At the DFT-PBEsol level, NaSe in P63/mmc shows a lowest optical phonon frequency at Γ (imaginary shown as negative) of 42.20 cm^-1.

According to r²SCAN+D3(BJ)-ATM, CsRb2MgBr5 in Immm, #71 has a lowest optical phonon frequency at Γ (imaginary shown as negative) of 40.37 cm^-1, an average high-frequency dielectric constant of 2.686 and a zero-frequency electronic refractive index (directional average) of 1.639.

According to SevenNet-l3i5+D3(BJ) (machine-learned potential), AsPO2F6 in P-1, #2 has a lowest optical phonon frequency at Γ (imaginary shown as negative) of 33.24 cm^-1.

At the PET-MAD-S 1.6 (machine-learned potential) level, MgScTa in I4mm, #107 shows a lowest optical phonon frequency at Γ (imaginary shown as negative) of 153.4 cm^-1.